Computed values

- Si-I, B$_{i}$ defect, charge 0, spin 1/2, about Cs symmetry, nucleus: Si with 1 B at 2.02 Å and 3 Si at 2.35 to 2.38 Å, 2.02 Å from the atom with the most spin: HSE06 hybrid DFT (remark: this charge is never the stable one) atomic spin population (Voronoi partitioning) 0.012 electrons, site-projected net spin of s character (PAW sphere) 0.002 electrons, PAW-sphere p spin population of the atom -0.004 electrons, d contribution to the site's PAW-sphere spin magnetisation 0.005 electrons
- 3C-SiC [F$\bar{4}$3m, No. 216], B$_{C}$ defect, 3C polytype, charge +1, spin 1, about C3v symmetry, nucleus: Si with 4 C at 1.88 to 1.89 Å, 3.64 Å from the atom with the most spin, mean of 3 alike: HSE06 hybrid DFT (remark: the ground state is unsure) atomic spin population (Voronoi partitioning) -0.001 electrons, site-projected net spin of s character (PAW sphere) -0.001 electrons, PAW-sphere p spin population of the atom -0.002 electrons, d contribution to the site's PAW-sphere spin magnetisation 0.002 electrons
- low quartz (SiO$_{2}$), Sn$_{Si}$–F$_{i}$ pair, charge 0, spin 1/2, about C1 symmetry, nucleus: Si with 4 O at 1.60 to 1.62 Å, 3.81 Å from the atom with the most spin: r²SCAN on HSE06 geometries (remark: HSE06, which gave the structure, may spread the hole too far) atomic spin population (Voronoi partitioning) 0.000 electrons